Computed values

| compound | symmetry | case | functional | remark | result |
|---|---|---|---|---|---|
| ordered Na1.5Li1.5Sb | P3m1 | at the lattice parameters of Na3Li3As2 | DFT (PBE) | - | electron effective mass m* 0.35 m_e |
| Ge2TeSe | - | sheet, +2% uniaxial strain along a shortest lattice vector | rSCAN | - | calculated bandgap energy 0.92 eV |
| ZrSSe | P-3m1 | - | PBE+D3(BJ) | - | bulk modulus B 37 GPa |
| WSTe | Cm | under uniaxial strain of -2.4% in the [100] direction | PET-OMAD-S+D3(BJ) (machine-learned potential) | - | volume 19.9 Å3/atom |
| 2H-tungsten(IV) selenide | - | ε_biax = +2.4% in the (0001) plane | DFT-LDA | - | E_strain 15.61 meV atom⁻¹; avg. in-plane stress (+ = tension) 5.438 GPa |
| NiCr2Se4 | Fd-3m | - | DFT (PBEsol) | doubtful: it includes the strain energy of another functional's geometry | E_form -0.41 eV per atom |
| IrSb3 | Im-3 | -0.8% uniaxial strain along [111] | DFT (r2SCAN) | - | E_strain 0.757 meV atom⁻¹; uniaxial stress (+ tensile, − compressive) -1.206 GPa |
| HfSnO3 | Pm-3m | - | PET-OMAD-S (machine-learned potential) | - | volume 13.7 Å3/atom |